Simulation summary

orthorhombic VW in Imma, (001) slab, film 13.0 angstroms in thickness; r²SCAN; surface energy: 3.2 J/m²
CaPdIn2 in Cmcm, (001) surface, 11.6 Å film; HSE06 (remark: doubtful: it includes the strain energy of another functional's geometry); surface energy: 1.1 J/m²
monoclinic PtSTe in C2/m, neutral S_{Pt}, 36-atom cell, chemical potentials of the pure elements; PET-OMat-S (machine-learned potential) (remark: doubtful: it includes the strain energy of another functional's geometry); defect formation energy: 2.3 eV
tetragonal NbMnPt14 in P4/mmm, neutral V_{Pt} (site 5 of 5), supercell of 32 atoms; r²SCAN+rVV10 (remark: doubtful); net spin moment of the cell: 8.758 μB
PbFCl-type BaFI; HSEsol; computed widest gap near the Fermi level: 4.963 eV; computed gap between filled and empty levels: 4.963 eV
tetragonal YZrAs in P4/nmm, (100) slab, film 6.1 angstroms in thickness; MS0; computed band gap: 0.0 eV
tetragonal NaTaN2 in I-42d, (110) slab, film 7.5 angstroms in thickness; HISS (remark: doubtful: it includes the strain energy of another functional's geometry); surface energy: 2.1 J/m²
monoclinic ordered GeS0.4Se0.4Te0.2 in Cm, neutral Te_{Se} (site 2 of 2), 30-atom cell, chemical potentials of the pure elements; SCAN+rVV10 (remark: doubtful: it includes the strain energy of another functional's geometry); defect formation energy: 0.5 eV